TiN (No. 225) (uniaxial deformation normal to the (111) planes, Poisson effect suppressed) was studied in DFT (r2SCAN), where its Cauchy stress at 1.2% tensile strain equals 6.38 GPa, its Cauchy stress at 3% tensile strain equals 15.4 GPa, its Cauchy stress at 6% tensile strain equals 29.0 GPa, its Cauchy stress at 9% tensile strain equals 41.1 GPa and its Cauchy stress at 12% tensile strain equals 51.8 GPa. Within HSE06 on r2SCAN geometries, an O atom (bonded to 2 Ga and 1 Zn; 2.98 Å from the defect) at an O vacancy (charge 0; the missing O was bonded to 2 In and 1 Ga; nearest metals Ga at 1.4 Å, In at 1.7 Å, In at 2.3 Å, Ga at 3.3 Å and Zn at 3.8 Å) in a-InGaZnO4 at a low density of 4.75 g/cm³ (remark: such values missed their lab check; a learned potential made the glass) is found to have a ¹⁷O quadrupolar coupling constant C_Q of 5.66 MHz.